## IGZO [#160], Br_O center, ordered model, (1 Ga + 3 Zn)-coordinated O site, charge +1, no free-carrier scattering, 1e20 defects/cm³
HSE06 (partly with r²SCAN force constants) + T-matrix and Boltzmann transport results
remark: the same calculation in r2SCAN missed its lab check on dopants that give free carriers; the defect's scattering is probably a little low; the real, disordered material conducts heat much less well
average phonon-defect scattering rate at 0.5 THz: 0.011 ns⁻¹
average phonon-defect scattering rate at 1 THz: 0.27 ns⁻¹
average phonon-defect scattering rate at 1.5 THz: 3.7 ns⁻¹
average phonon-defect scattering rate at 2 THz: 96 ns⁻¹
average phonon-defect scattering rate at 3 THz: 59 ns⁻¹
average phonon-defect scattering rate at 4 THz: 83 ns⁻¹

## tetragonal rutile tin(IV) oxide, C_O center, charge -1, 1 unpaired electron, no free-carrier scattering, 1e20 defects/cm³
HSE06 (partly with r²SCAN force constants) + T-matrix and Boltzmann transport results
remark: the same calculation in r2SCAN missed its lab check on dopants that give free carriers; the defect's scattering is probably a little low; leaves out scattering by the defect's spin or reorientation
average phonon-defect scattering rate at 1.5 THz: 0.24 ns⁻¹
average phonon-defect scattering rate at 2 THz: 0.81 ns⁻¹
average phonon-defect scattering rate at 3 THz: 8.7 ns⁻¹
average phonon-defect scattering rate at 4 THz: 24 ns⁻¹
average phonon-defect scattering rate at 6 THz: 26 ns⁻¹
average phonon-defect scattering rate at 8 THz: 58 ns⁻¹

## alpha-gallium sesquioxide [#167], C_O center, charge -1, 1 unpaired electron, no free-carrier scattering, 1e20 defects/cm³
HSE06 (partly with r²SCAN force constants) + T-matrix and Boltzmann transport results
remark: the same calculation in r2SCAN missed its lab check on dopants that give free carriers; the defect's scattering is probably a little low; leaves out scattering by the defect's spin or reorientation; the change in the bonds probably reaches beyond the atoms calculated
average phonon-defect scattering rate at 1.5 THz: 0.56 ns⁻¹
average phonon-defect scattering rate at 2 THz: 2.1 ns⁻¹
average phonon-defect scattering rate at 3 THz: 43 ns⁻¹
average phonon-defect scattering rate at 4 THz: 59 ns⁻¹
average phonon-defect scattering rate at 6 THz: 33 ns⁻¹
average phonon-defect scattering rate at 8 THz: 80 ns⁻¹

## wurtzite GaN [P63mc], interstitial Ta, charge +3, no free-carrier scattering, 1e20 defects/cm³
HSE06 (partly with r²SCAN force constants) + T-matrix and Boltzmann transport results
remark: the same calculation in r2SCAN missed its lab check on dopants that give free carriers; the defect's scattering is probably a little low; rough, as a distortion around the defect is nearly unstable
average phonon-defect scattering rate at 1 THz: 220 ns⁻¹
average phonon-defect scattering rate at 1.5 THz: 13 ns⁻¹
average phonon-defect scattering rate at 2 THz: 14 ns⁻¹
average phonon-defect scattering rate at 3 THz: 130 ns⁻¹
average phonon-defect scattering rate at 4 THz: 180 ns⁻¹
average phonon-defect scattering rate at 6 THz: 150 ns⁻¹

## 3C-carborundum, In_C center, charge +1, 2 unpaired electrons, no free-carrier scattering, 1e20 defects/cm³
HSE06 (partly with r²SCAN force constants) + T-matrix and Boltzmann transport results
remark: the same calculation in r2SCAN missed its lab check on dopants that give free carriers; the defect's scattering is probably a little low; leaves out scattering by the defect's spin or reorientation; rough, as its electronic state depends on the k-points
average phonon-defect scattering rate at 2 THz: 5.5 ns⁻¹
average phonon-defect scattering rate at 3 THz: 550 ns⁻¹
average phonon-defect scattering rate at 4 THz: 140 ns⁻¹
average phonon-defect scattering rate at 6 THz: 260 ns⁻¹
average phonon-defect scattering rate at 8 THz: 220 ns⁻¹
average phonon-defect scattering rate at 12 THz: 160 ns⁻¹

## zinc-blende GeSi [#216], Co_Ge center, ordered model, neutral, 1 unpaired electron, 1e20 defects/cm³
PBEsol (partly with r²SCAN force constants) + T-matrix and Boltzmann transport results
remark: the same calculation in r2SCAN missed its lab check; leaves out scattering by the defect's spin or reorientation; rough, as its electronic state depends on the k-points; the real, disordered material conducts heat much less well
average phonon-defect scattering rate at 0.5 THz: 0.27 ns⁻¹
average phonon-defect scattering rate at 1 THz: 7.8 ns⁻¹
average phonon-defect scattering rate at 1.5 THz: 190 ns⁻¹
average phonon-defect scattering rate at 2 THz: 96 ns⁻¹
average phonon-defect scattering rate at 3 THz: 81 ns⁻¹
average phonon-defect scattering rate at 4 THz: 73 ns⁻¹

## wurtzite aluminium nitride [#186], Co_i center, charge -1, no free-carrier scattering, 1e20 defects/cm³
PBEsol (partly with r²SCAN force constants) + T-matrix and Boltzmann transport results
remark: the same calculation in r2SCAN missed its lab check on dopants that give free carriers; the defect's scattering is probably a little low; from a small supercell, whose images affect the defect strongly
average phonon-defect scattering rate at 2 THz: 1.3 ns⁻¹
average phonon-defect scattering rate at 3 THz: 11 ns⁻¹
average phonon-defect scattering rate at 4 THz: 110 ns⁻¹
average phonon-defect scattering rate at 6 THz: 110 ns⁻¹
average phonon-defect scattering rate at 8 THz: 140 ns⁻¹
average phonon-defect scattering rate at 12 THz: 150 ns⁻¹

## zinc-blende gallium monoarsenide [#216], Ir_Ga center, neutral, 1e20 defects/cm³
PBEsol (partly with r²SCAN force constants) + T-matrix and Boltzmann transport results
remark: the same calculation in r2SCAN missed its lab check; rough, as its electronic state depends on the k-points; the force constants are rough; sensitive to a small gap between the defect's levels
average phonon-defect scattering rate at 0.5 THz: 0.89 ns⁻¹
average phonon-defect scattering rate at 1 THz: 160 ns⁻¹
average phonon-defect scattering rate at 1.5 THz: 81 ns⁻¹
average phonon-defect scattering rate at 2 THz: 68 ns⁻¹
average phonon-defect scattering rate at 3 THz: 47 ns⁻¹
average phonon-defect scattering rate at 4 THz: 45 ns⁻¹